formula & space group & case & functional & result \\
\hline
4H-SiC & P6$_{3}$mc & C$_{Si}$–V$_{Si}$ center, 4H polytype, charge -3, spin 1/2, on the hexagonal site of Si and the quasi-cubic site of Si, about Cs symmetry, nucleus: C with 4 C at 1.57 to 1.69 Å, part of the defect, 1.57 Å from the atom with the most spin & HSE06 & isotropic ¹³C hyperfine coupling a -30.3 MHz; axial ¹³C hyperfine coupling b (A∥ = a + 2b) 0.79 MHz; net spin on the atom (in its Voronoi cell) -0.013 electrons; net s spin on the atom (in its PAW sphere) -0.005 electrons; net p spin on the atom (in its PAW sphere) -0.022 electrons \\
diamond (C) & - & O$_{C}$ defect, charge +1, spin 1/2, about C3v symmetry, nucleus: C with 4 C at 1.54 to 1.55 Å, 2.52 Å from the atom with the most spin, mean of 6 alike & DD-PBE0 on HSE06 geometries & isotropic ¹³C hyperfine coupling a 10.2 MHz; axial ¹³C hyperfine coupling b (A∥ = a + 2b) 1.35 MHz; net spin on the atom (in its Voronoi cell) 0.009 electrons \\
alpha-quartz SiO2 & P3221 & B on Si's site next to C on Si's site, charge 0, spin 1/2, about C1 symmetry, nucleus: C with 3 O at 1.20 to 1.34 Å, part of the defect, 2.6 Å from the atom with the most spin & DD-PBE0 on HSE06 geometries & isotropic ¹³C hyperfine coupling a -0.18 MHz; axial ¹³C hyperfine coupling b (A∥ = a + 2b) 0.96 MHz; net spin on the atom (in its Voronoi cell) -0.001 electrons \\